Simulation summary

Task: estimate the optB88-vdW result for the (001) face of ordered CoGe0.5Si0.5 (P21, no. 4) (9.0 Å thick).
Answer: work function 4.74 eV